DFT results

alpha-aluminum(III) oxide, Ge_Al–V_Al complex, charge -1, spin 1/2, about C1 symmetry, nucleus: Al with 6 O at 1.86 to 1.94 Å, 1.89 Å from the atom with the most spin / HSE06 hybrid DFT / quadrupole coupling constant C_Q(²⁷Al): -3.67 MHz / EFG asymmetry parameter η: 0.64 / spin density integrated over the atom's Voronoi cell: -0.005 electrons / PAW-sphere s spin population of the atom: -0.002 electrons / atomic p spin population ρ_p (PAW sphere): -0.004 electrons / atomic d spin population ρ_d (PAW sphere): -0.001 electrons